hybrid DFT (HSE06) predicts that a Zn atom (bonded to 3 O at 1.91 to 1.97 Å and 1 F at 2.07 Å; bonded to the added F; 1.5 Å into the amorphous InGaZn4O7 from the interface) at an O vacancy with added F (charge +1; 0.3 Å into the amorphous Al2O3 from the interface) in a stack of amorphous Al2O3 on amorphous InGaZn4O7 (remark: one small model of the interface) has an IAO atomic charge of zinc in the electronic ground state of 1.50 e.